| formula | space group | system | functional | result |
|---|---|---|---|---|
| KNa4CuO2Se | P4/mmm | +1.5% uniaxial strain along [001] | N12 | lowest optical phonon at the zone centre (negative if imaginary) -134.5 cm⁻¹; mean electronic relative permittivity 3.499; long-wavelength refractive index (mean over directions) 1.871 |
| FrYSe₂ | R3̄m | -1.6% uniaxial strain along [11-20] | PET-MAD-S 1.6 (machine-learned potential) | volume 33.6 Å³/atom |